Simulation summary

| Compound | Symmetry | Case | Functional | Result |
|---|---|---|---|---|
| NiRh5 | P4/mmm, #123 | (110)-oriented surface, film 7.5 angstroms in thickness | HSE06 | electronic DOS in a window of about ±0.2 eV centered on the Fermi energy 1.500 states/eV per atom |
| Rh2CrTe4 | C2/m, #12 | (110)-oriented surface, film 11.3 angstroms in thickness | PBEsol | electronic DOS in a window of about ±0.2 eV centered on the Fermi energy 0.612 states/eV per atom; spin polarization ratio near the Fermi energy 8.72 %; largest local magnetic moment (spin contribution) 2.899 Bohr magnetons |